## α-cristobalite SiO2 (101) with silanol number αOH = 4.9 nm⁻² (single silanols), surface O atom (bonded to Si, and to Ta of the adsorbate; 0.1 Å above the adsorbate-free surface's top heavy atom) beside the adsorbed product of the step O-Ta(NMe2)4* + H2O → O-Ta(NMe2)3(OH)* + HNMe2 (earlier: Ta(NMe2)5 binds at O-H and loses NMe2 as HNMe2), 0.61 nm⁻² coverage
r²SCAN ΔSCF on r²SCAN+rVV10 geometries results
remark: its lab check passed, but had no case like this; the product may have lower forms
core-level O 1s binding energy (from the vacuum level of the adsorbate-free surface, calibrated to one measured line): 536.69 eV
core-level O 1s binding-energy shift (relative to the substrate's own line): -1.28 eV
initial-state part of the O 1s shift (relative to the substrate's own line): -0.54 eV
final-state (screening) part of the O 1s shift (relative to the substrate's own line): -0.74 eV